Calculated properties

compound, space group, case, functional, result
AgCu₂PS₄, "I-4, #82", (112) slab, DFT-r2SCAN, surface energy 0.35 J/m²
MgHg₄Te₅, "I-4m2, #119", -, DFT-HSE06, free path beyond which half of the heat is carried at 300 K by the Boltzmann equation in HSE06 46.2 nm; share of the heat-carrying phonons' scattering that is by four-phonon collisions at 300 K by the Boltzmann equation in HSE06 36.4 %
Ni₂V₄O₉, "Cc, #9", -, "HSE06, on the structure from r²SCAN+U, of the electrons alone, at long wavelengths", birefringence 0.071; refractive index 2.580
BaSrMgO₃, "C2/c, #15", -, DFT-HSE06, calculated least direct gap 5.20 eV; density 4.99 g/cm³; energy above competing phases 63 meV/atom
BaSrMn₂O₆, "P6₃/mmc, #194", -, r²SCAN+U, density 5.86 g/cm³; energy above competing phases 2 meV/atom
Ba₂NiUO₆, "Fm-3m, #225", -, r²SCAN+U, density 7.61 g/cm³; energy above competing phases -11 meV/atom
Ti₄PbC₃, "P6₃/mmc, #194", -, DFT-r2SCAN, formation energy -0.85 eV per atom
KBaAg₂Te₄, "I4mm, #107", anion: Te, r²SCAN+rVV10, energy of hydrolysis to H2Te 0.50 eV per H₂O
NiPdSi₂, "P2₁/m, #11", -, linear response in r²SCAN, electron-phonon coupling λ 0.33
B20 PtAl, P213, (100) surface, DFT-r2SCAN, work function 4.48 eV
Cu₂Mg(PO₄)₂, "P1, #1", -, r²SCAN+U, shear modulus 51 GPa; Young's modulus 130 GPa
Sc₅Si₂S₂, "Cmce, #64", -, DFT-r2SCAN, net magnetic moment 0.21 μB per atom